Simulation summary

Formula & System & Method & Remark & Trap energy ET − EV for the +1/0 transition, with respect to the Si0.5Ge0.5 valence band [eV] \\
\hline
a Ge dangling bond (backed by two Si and one Ge) with Sb in place of the Ge near the interface of SiO2 on relaxed Si0.5Ge0.5(001) & 0.9 Å into the Si0.5Ge0.5 from interface 1 & HSE06 & one site in one model; one charge is only metastable; this method missed its lab check & -1.46 \\